First-principles data

amorphous oxide with a metal composition of In:Ga:Zn = 1:4:1, Ga atom (bonded to 4 O at 1.82 to 1.89 Å) (the higher in coupling of 2 such), quenched structure 3, no defects by HSE06 on r²SCAN geometries (remark: such values missed their lab check; a learned potential made the glass) → quadrupole coupling C_Q of ⁷¹Ga 21.9 MHz
Hf0.5Zr0.5O2 on Si(001) with an interfacial SiO2 layer, O atom (bonded to 2 Si at 1.59 to 1.67 Å with an angle of 138°; 1.6 Å from the defect's centre; 0.1 Å into the Si from the Si/SiO2 interface at the channel's lower face) at a Si dangling bond (backed by two Si and one O) (charge +1; 1.0 Å into the Si from the Si/SiO2 interface at the channel's lower face) in a stack by HSE06 ΔSCF (remark: atoms' shifts narrowly missed their lab check; one small model of the interface) → core-level O 1s binding-energy shift (relative to the same atom without the defect) 0.72 eV
H-free amorphous silicon oxycarbide with 9 at.% C (Si42C10O64 model), reaction Si-C + CH3OH → Si-OCH3 + H-C of one molecule with one Si-C bond, at one 1.97 Å bond picked for a low product, with the attacked Si bonded to 3 O and 1 C, and the leaving C to 4 Si at angles of 100°, 110° and 111° to the bond, before the molecule comes by r²SCAN+rVV10 (remark: the glass is a bond-switching model) → Bader charge of the attacked Si 3.12 e, Bader charge of the leaving C -2.72 e
ordered Mg0.75Cd0.25Te [P-43m, no. 215], Re-for-Cd substitution (Re_Cd), ordered phase of the alloy by DD-RSH-CAM (remark: spin-orbit coupling matters here, and is left out; less sure for a partly filled d or f shell) → transition level above valence band (+2/+1) 0.41 eV, transition level below conduction band (+2/+1) 2.94 eV, transition level above valence band (+1/0) 0.96 eV, transition level below conduction band (+1/0) 2.40 eV
wurtzite ZnO(10-10) fluorinated to 11.9 F/nm², F atom (bonded to C; one of 6 alike) of intact adsorbed hexafluoroacetylacetone (enol), adsorption density 0.75 nm⁻² by HSE06 ΔSCF on r²SCAN+rVV10 geometries (remark: its lab check passed, but had no case like this; the surface is metastable, as it has a lower form; at best metastable, as a reacted form is lower; a bond of the surface opens) → core-level F 1s binding energy (from the vacuum level of the adsorbate-free surface, calibrated to one measured line) 694.75 eV
8-formula-unit SrTiO3 perovskite supercell with 6 Nd substituted for Sr and 6 Al for Ti, one quasi-random cell, stress-free, space group Amm2 by LDA (remark: not checked against measurements; 4f levels left out) → calculated band gap 2.93 eV
NbSi2 [P6_222, no. 180], vacancy-assisted Mo migration, Nb-site substitutional–vacancy pair, vacancy also on the Nb site by RPBE on r²SCAN geometries (remark: not checked against measurements) → solute-vacancy binding energy (positive if they attract) 0.18 eV
fluorinated rutile SnO2(110) slab with 9.3 surface F per nm², reaction Sn(Me2amd)2* + F* + H(Me2amd)(g) → Sn(Me2amd)3* + HF(g) (Me2amd = N,N'-dimethylacetamidinate) at a top Sn atom (originally bonded to 5 O and 1 F), lateral cell area of 1.29 nm² by rev-vdW-DF2//r²SCAN+rVV10 (remark: not checked against measurements; a state may be metastable; crowded by its periodic images; sensitive to the slab's thickness) → reaction energy of the ligand's uptake 1.39 eV
product complex for the gas-phase abstraction reaction Nb(CH3O)5 + O → Nb(CH3O)4(HCHO) + OH, triplet spin state by ωB97X-D3(BJ) → C-H distance (bond that the reaction breaks) 2.43 Å, C-H Mayer bond order (bond that the reaction breaks) 0.06, O-H distance (bond that the reaction forms) 0.97 Å, O-H Mayer bond order (bond that the reaction forms) 0.93
Langmuir–Hinshelwood step MoCl5* + B* → MoCl4* + BCl* on the (321) surface of Mo precovered with 16.2 B per nm², simulation cell of 1.11 nm² in the surface plane by harmonic transition-state theory on optB88-vdW//rev-vdW-DF2 (remark: the same calculation in rev-vdW-DF2 missed its lab check on clean surfaces' barriers; it may split as it lands; the search may have missed a lower arrangement of the layer; may be too fast, as any rise to the separated fragments isn't counted) → log10 of the forward rate constant in s⁻¹ (200 °C, per site at unit coverages) 6.3, log10 of the forward rate constant in s⁻¹ (300 °C, per site at unit coverages) 7.5, log10 of the forward rate constant in s⁻¹ (400 °C, per site at unit coverages) 8.4
the reaction Ru(cymene)(chd)* → Ru(cymene)* + chd* on Ru(0001) precovered with 7.5 O per nm², 1.59 nm² cell, chd: 1,3-cyclohexadiene, cymene: p-cymene by harmonic transition-state theory on optB88-vdW//rev-vdW-DF2 (remark: the same calculation in rev-vdW-DF2 missed its lab check on clean surfaces' barriers; the path may rise further; only an estimate, as no saddle converged; may be too fast, as any rise to the separated fragments isn't counted) → log10 of the reaction probability per collision from the gas (300 °C, if the layer doesn't block it) -0.6
Co in fcc Cu (at the Σ5 (001) twist GB), occupying Cu lattice sites, 1.56 solutes per nm² by LDA → magnetic moment of the Co solute 1.38 μB
clean (100) face of silicon with p(2×2)-ordered buckled dimers, band of the C-H stretch of CH3 bonded to N (one mode per cell) at the reacting site after the step Hf(NEtMe)4 → Hf(NEtMe)3* + NEtMe*, lateral cell size 1.2 nm² by PBEsol (remark: not checked against measurements; the product may have lower forms) → infrared intensity (per cell, field normal to the surface) 5.6 km/mol
hafnon (HfSiO4), W-for-Hf substitution (W_Hf) by DD-RSH-CAM (remark: spin-orbit coupling matters here, and is left out; less sure for a partly filled d or f shell) → transition level above valence band (+2/+1) 3.28 eV, transition level below conduction band (+2/+1) 5.61 eV, transition level above valence band (+1/0) 4.78 eV, transition level below conduction band (+1/0) 4.11 eV, transition level above valence band (0/-1) 6.23 eV, transition level below conduction band (0/-1) 2.66 eV
monoclinic HfO2, Ca-for-Hf substitution complexed with a S-for-O substitution (Ca_Hf–S_O), lowest-energy configuration for each charge state by HSE06 (remark: its two charges lie on unlike sites or axes; not checked against measurements) → transition level above valence band (+2/0) 1.95 eV, pressure coefficient of the transition level's height above the valence band (+2/0) 1 meV/GPa, pressure coefficient of the transition level's depth below the conduction band (+2/0) 0 meV/GPa
SiHCl3 on unpassivated InP(110), coverage 0.68 per nm², reacted: split into SiHCl2 (on P) and Cl (on In), 1 Si-Cl bond opened by r²SCAN+rVV10 (remark: this method missed its lab check; other products may be lower) → reactive adsorption energy from the gas (negative if exothermic) -1.43 eV
amorphous oxide with a metal composition of In:Ga:Zn = 4:1:1, O atom (bonded to 3 In and 1 Zn; 2.65 Å from the defect) at an O vacancy holding two H (charge 0; as two H on metals; the missing O was bonded to 3 In; nearest metals In at 2.1 Å, In at 2.2 Å, In at 2.2 Å, In at 3.0 Å and In at 3.4 Å) by r2SCAN (remark: not checked against measurements; a learned potential made the glass; with the core hole its sign may differ) → initial-state O 1s binding-energy shift (relative to its element's mean in the defect-free film) 0.62 eV, initial-state O 1s binding-energy shift (relative to the same atom without the defect) 0.21 eV
InAs [F-43m, no. 216], fully relaxed (110)[1-10] shear deformation by r2SCAN → true shear stress (at 42% shear strain) 4.66 GPa, true shear stress (at 45.5% shear strain) 4.64 GPa, true shear stress (at 49% shear strain) 4.64 GPa, true shear stress (at 52.5% shear strain) 4.41 GPa
clean Si(001)-(2×1) surface, εxx = εyy = +3.0%, neutral Bi atom on Si's site, 2.51 nm² slab cell by r²SCAN+rVV10 (remark: this method missed its lab check; a bare dimer is flat rather than buckled in some state; includes a rearrangement of the surface; on this stretched face a flat dimer may be lower; the reference has a trapped carrier, so it depends on that one's depth) → segregation energy from the ninth atomic layer to the fourth atomic layer (under a dimer row) (negative if favourable) -0.62 eV
amorphous-phase GeO2, one He atom, most stable site in a single supercell, center 3.26 Å from the nearest unperturbed host atom, shortest guest–host distance d(He–O) = 3.26 Å by rev-vdW-DF2 on r²SCAN+rVV10 geometries (remark: not checked against measurements; a learned potential made the glass) → solution energy (from the free gas, negative if bound) -0.06 eV
w-AlN, Ge-for-Al substitution complexed with a Si-for-Al substitution (Ge_Al–Si_Al), charge -1, spin 1/2, about Cs symmetry, nucleus: N with 4 Al at 1.87 to 1.91 Å, 3.39 Å from the atom with the most spin, mean of 2 alike by PBEsol on HSE06 geometries (remark: this charge is never the stable one) → isotropic ¹⁴N hyperfine coupling a 9.85 MHz, axial ¹⁴N hyperfine coupling b (A∥ = a + 2b) 0.98 MHz, quadrupole coupling eQVzz/h of ¹⁴N -0.14 MHz, net spin on the atom (in its Voronoi cell) 0.032 electrons
reaction Co(acac)2(g) + 2 SiH2Cl2(g) → CoSi2(s) + 2 CH3CCH(g) + 2 HCHO(g) + 2 CO(g) + H2(g) + 4 HCl(g), acac: acetylacetonate by r²SCAN+rVV10//rev-vdW-DF2 (remark: this method missed its lab check, putting depositions too far uphill) → electronic reaction energy 11.31 eV, reaction free energy with each gas at 1 bar (200 °C) 4.82 eV, reaction free energy with each gas at 1 bar (300 °C) 3.63 eV, reaction free energy with each gas at 1 bar (400 °C) 2.45 eV
RuAl [Pm-3m, no. 221], random vacancies on the Al sublattice, starting from ferromagnetic order, with defects on 6% of aluminum positions, or 2.8 out of 100 sites in the crystal by PBEsol (remark: relaxed without spin) → typical distance from Al to the nearest Al 2.92 Å, typical distance from Al to the nearest Ru 2.55 Å, typical distance from Ru to the nearest Ru 2.94 Å
Ir(111), with a quarter layer of O in fcc hollows (2×2), band of the bend of CH bonded to two C and Ru (mixed with the C-C stretch of CH bonded to two C and Ru; the 4th highest in wavenumber of 7 such; one mode per cell) at the reacting site after the step RuCp2 → C10H9Ru* + H* (RuCp2 dissociates at a C-H bond of a ring), 1.0 nm² cell by rev-vdW-DF2 (remark: such values missed their lab check in r2SCAN+rVV10; the product may have lower forms) → harmonic wavenumber 1165 cm-1